Computed values

We ran PBE0-D3(BJ) on gaseous [Sb(OMe)3]2 and found that its shortest Sb–O bond distance between the central atom and a ligand is 1.950 angstrom, its longest antimony-oxygen distance from centre to ligand is 2.504 angstrom, its IAO atomic charge at the Sb centre is 1.46 e, its q_Bader(Sb), central atom is 1.96 e and its M···M distance (M = central atom) is 3.774 angstrom.

When Ir in place of one Ti atom 1.8 Å below the Si-terminated C54-TiSi2(111) surface (axes a < b < c) is calculated with BEEF-vdW on rescaled rev-vdW-DF2 geometries (remark: the same calculation in rev-vdW-DF2 missed its lab check on pure metals; the clean surface is partly reconstructed), the E_sub (Ir replacing Ti, solid Ir and Ti as references) is 0.79 eV and the segregation energy ΔE_seg referenced to a like site 4.7 Å beneath the surface (negative values favour this site) is -0.14 eV.

We ran HSE06 on r2SCAN+rVV10 geometries on an isolated ZrO2(111) slab of 4 cation planes built from the cubic P-43m phase (unpassivated, symmetry enforced) (remark: not checked against measurements; keeps its phase only while its symmetry is held; the k-mesh can miss a band edge) and found that its IE (higher-E_vac face) is 7.73 eV, its IE (lower-E_vac face) is 7.67 eV, its EEA on the high-vacuum-level side of the film is 2.43 eV, its χ (surface with lower E_vac) is 2.38 eV and its computed bandgap (counting any surface states) is 5.29 eV.

We ran r2SCAN + Boltzmann transport with a constant mean free path on Ca3Au4 (R-3) (r2SCAN-relaxed structure) (remark: not checked against measurements) and found that its relative resistivity change in a transverse magnetic field (orbital effect, averaged over three axes, B times mean free path of 100 T nm) is 4.2 %, its relative resistivity change in a transverse magnetic field (orbital effect, averaged over three axes, B times mean free path of 1000 T nm) is 91 %, its orbital Δρ∥/ρ0 averaged over three axes at Bℓ = 100 T·nm is 2.2 % and its orbital Δρ∥/ρ0 averaged over three axes at Bℓ = 1000 T·nm is 37 %.

When one Xe atom on free-standing graphene with a six-atom hole (one ring) whose 6 rim atoms each carry one H is calculated with transition-state theory on rev-vdW-DF2 on r2SCAN+rVV10 geometries (remark: not checked against measurements; rough, by a factor of ten or more; no tunnelling), the common logarithm of the passage rate in s⁻¹ through one opening from gas at 1 bar and 25 °C is -60.3 and the common logarithm of the passage rate in s⁻¹ through one opening from gas at 1 bar and 400 °C is -23.6.

When the reaction GeCl4 → GeCl3* + Cl* on clean Si(100)-p(2×2) with buckled dimers (cell footprint 1.18 nm²) is calculated with rev-vdW-DF2//r2SCAN+rVV10 (remark: r2SCAN+rVV10 missed its lab check on barriers; a lower path may exist; a lower, reacted state exists), the surface reaction barrier starting from the adsorbed state is 0.09 eV.

When transition state 2 of the aqueous Si(NH2)2F-NHSiH3 + HF reaction (Si-N cleavage, silicon nitride cluster model) (4 further explicit waters, etchant at 1 mol/L, associative path; at this point: Si-O forms) is calculated with ωB97M-V/SMD//B3LYP-D4, the WBI of the Si–N bond to the leaving group is 0.69, the partial charge on the central Si from IAO population analysis is 1.84 e, the IAO-derived partial atomic charge on the N being displaced is -1.21 e and the Wiberg index for the partially formed Si-O bond is 0.20.

When the second intermediate in the aqueous oxidation of the Ge-Si bond of Ge(SiH3)(OH)2-SiH3 (a cluster model of SiGe) by H2O2 with NH3 (3 further explicit waters, etchant at 1 mol/L, its parts already together, multistep oxidation; at this point: with the bond broken and nothing in its place) is calculated with B3LYP-D4/C-PCM, the length of the Ge–Si bond to the leaving group is 4.386 angstrom.

We ran HSE06 on the oxygen–aluminum complex (O_i–Al_Si) in β-Si3N4 (P63/m) (charge 0, spin 1/2, about C1 symmetry, nucleus: Si with 4 N at 1.70 to 1.78 Å, 2.43 Å from the atom with the most spin) and found that its net spin within the atom's Voronoi cell is 0.001 electrons and its d-projected spin magnetization within the atom's PAW sphere is 0.001 electrons.

We ran RPBE//r2SCAN+rVV10 on the reaction O(surface) + 2 HCl(g) → 2 Cl(surface) + H2O(g) on formerly bare MgO(100) after exchanging 0.7 O per nm² for Cl at 2 Cl per O (simulation cell with a 1.41 nm² cross-section parallel to the surface) (remark: not checked against measurements) and found that its integral reaction energy at this coverage, averaged from zero coverage is -0.43 eV.

We ran PBEsol ΔSCF on r2SCAN+rVV10 geometries on a surface Hf atom (bonded to 5 F and 3 O; 2.1 Å below the adsorbate-free surface's top heavy atom) beside reacted HfI4 (split into HfI3 (on F) and I (on Hf)) on fluorinated monoclinic HfO2(-111) with a surface F density of 18.3 × 10¹⁴ cm⁻² (0.76 nm⁻² coverage) (remark: its lab check passed, but had no case like this; the surface is metastable, as it has a lower form; its calibration, in a metal, may not carry over; other products may be lower; less sure for a transition metal in a compound) and found that its EB(Hf 4f7/2) (adsorbate-free surface E_vac = 0, calibrated to one experimental line) is 23.69 eV.

We ran r²SCAN on an O atom (of a hydroxyl; neighbours In at 2.17 Å (which has 5 O), Zn at 2.26 Å (6 O), In at 2.27 Å (5 O); H at 0.971 Å; 0.97 Å from the defect) at interstitial H (charge +1; as a hydroxyl; nearest metals In at 2.5 Å, In at 2.6 Å, Zn at 2.7 Å, In at 2.8 Å and Zn at 2.8 Å) in amorphous In-Ga-Zn oxide (In:Ga:Zn = 1:1:2) (remark: such values missed their lab check; a learned potential made the glass) and found that its C_Q(¹⁷O) is -6.44 MHz and its EFG asymmetry parameter η is 0.23.

When the reaction Rh(acac)(cod)* → Rh(cod)* + acac* on Rh(111) precovered with 5.1 H per nm² (1.57 nm² cell, acac: acetylacetonate, cod: 1,5-cyclooctadiene) is calculated with r2SCAN+rVV10//rev-vdW-DF2 (remark: the same calculation in rev-vdW-DF2 missed its lab check on clean surfaces' barriers; DFT didn't follow the whole path; an earlier saddle may be higher; the slab's lower magnetic state isn't used; the clean surface's value is doubtful), the ETS(covered) − ETS(clean), both relative to the gas phase is 0.02 eV.

When the aqueous cleavage of the Ge-O bond of GeH2(GeH3)-OH (a cluster model of germanium) by F⁻ (3 additional explicit water molecules, 1 M etchant, associative mechanism) is calculated with LC-ωPBE-D3(BJ)/SMD//B3LYP-D4 (remark: this method missed its lab check; rough, as its top isn't a saddle), the largest free energy barrier at 25 °C measured from the reactants or any preceding minimum is 82.4 kJ mol⁻¹ and the log10(k_Eyring/s⁻¹) per bond at 25 °C with 1 mol/L etchant is -1.6.

When an In atom (bonded to 5 O; to 6 O without the defect; 2.17 Å from the defect) at an O vacancy (charge +2; the missing O was bonded to 3 In; nearest metals In at 2.2 Å, In at 2.2 Å, In at 2.8 Å, In at 3.3 Å and In at 3.6 Å) in amorphous In-Zn-O with In:Zn = 2:1 is calculated with r²SCAN (remark: such values missed their lab check, which had only other elements; a learned potential made the glass; includes a lasting rearrangement of the glass), the quadrupole coupling constant C_Q of ¹¹⁵In is 179 MHz and the EFG asymmetry parameter η is 0.58.

We ran r2SCAN with semicore states on a Ga atom (bonded to 4 O at 1.82 to 1.87 Å) (the lower in coupling of 2 such) in low-density amorphous structure of InGaZnO4 at 5.24 grams per cubic centimetre (no defects, quench #6) (remark: such values missed their lab check; a learned potential made the glass) and found that its C_Q(⁷¹Ga) is 14.1 MHz.

We ran r²SCAN on an O atom (bonded to 4 In; 2.60 Å from the defect) at an O vacancy holding one H (charge +1; as H on metal; the missing O was bonded to 4 In; nearest metals In at 1.9 Å, In at 2.3 Å, In at 2.3 Å, In at 2.4 Å and In at 3.8 Å) in non-crystalline In–Ga–Zn oxide with [In]:[Ga]:[Zn] = 5:1:6 (remark: such values missed their lab check; a learned potential made the glass) and found that its C_Q(¹⁷O) is 2.85 MHz and its EFG asymmetry parameter η is 0.67.

When BCl* → B* + Cl* on Cu(111) is calculated with harmonic transition-state theory on RPBE//rev-vdW-DF2, the log10 kf(200 °C) in s⁻¹ is -7.2, the log10 kf(300 °C) in s⁻¹ is -3.8, the log10 kf(400 °C) in s⁻¹ is -1.3 and the log10 of the reverse rate constant in s⁻¹ at 300 °C, per site at unit coverages is 8.5.

We ran ωB97M-V//ωB97X-D3(BJ) on Cl atom loss from gaseous MnCl(CO)2 to form Mn(CO)2 (remark: not checked against measurements) and found that its bond dissociation energy at 0 K is 4.52 eV.

When gaseous TiCpMe (name: (cyclopentadienyl)(methyl)titanium) is calculated with binary-encounter-Bethe (BEB) theory on Hartree-Fock orbitals with an ωB97M-V threshold (remark: not checked against measurements; Hartree-Fock's electronic state may differ from DFT's), the electron collisional ionisation rate coefficient in a Maxwellian plasma with kT_e = 2 eV is 1.2e-15 m³/s, the electron collisional ionisation rate coefficient in a Maxwellian plasma with kT_e = 3 eV is 6.3e-15 m³/s, the electron collisional ionisation rate coefficient in a Maxwellian plasma with kT_e = 5 eV is 3.1e-14 m³/s and the electron collisional ionisation rate coefficient in a Maxwellian plasma with kT_e = 10 eV is 1.4e-13 m³/s.

When gaseous MnI is calculated with PBE0-D3(BJ), the energy of the broken-symmetry quintet relative to the septet is 63.0 kJ/mol.

We ran TASK on interstitial C near the interface of SiO2 on 4H-SiC(1-100) (0.1 Å into the amorphous SiO2 from interface 1, bonded to 1 C + 1 O + 1 Si at charge +2, bonded to 1 C + 3 Si at charge -2) (remark: one site in one model; includes a wider rearrangement of the stack; the same calculation in HSE06 missed its lab check) and found that its Fermi level above the 4H-SiC VBM at which charge states +2 and 0 have equal formation energy is 0.45 eV and its Fermi level above the 4H-SiC VBM at which charge states 0 and -1 have equal formation energy is 2.58 eV.

We ran DD-RSH-CAM on substitutional sulfur on the oxygen site in hexagonal La2O3 (substitutional site 1a, first coordination shell 6 × La and 6 × O, average site-to-neighbour distance 2.94 Å) (remark: this charge state isn't settled) and found that its distance between S and its nearest neighbor La in the -1 charge state is 2.85 angstrom, its off-centre displacement of the S atom at charge -1 is 0.01 angstrom, its distance between S and its nearest neighbor La in the -2 charge state is 2.85 angstrom and its off-centre displacement of the S atom at charge -2 is 0.00 angstrom.

We ran r²SCAN on an In atom (neighbours O at 2.10, 2.15, 2.16, 2.21, 2.24 and 2.28 Å; nearest metal Ga at 2.99 Å; 3.65 Å from the defect) at an O vacancy (charge +1; the missing O was bonded to 1 In, 1 Ga and 1 Zn; nearest metals Zn at 2.1 Å, In at 2.4 Å, Ga at 2.4 Å, Ga at 2.6 Å and Zn at 3.2 Å) in non-crystalline In–Ga–Zn oxide with [In]:[Ga]:[Zn] = 3:2:1 (remark: a learned potential made the glass; this form is never the stable one in HSE06) and found that its site-projected s spin magnetisation (PAW sphere) is 0.002 electrons, its p-projected spin density integrated over the atomic PAW sphere is 0.001 electrons and its local d spin magnetization in the PAW sphere is 0.000 electrons.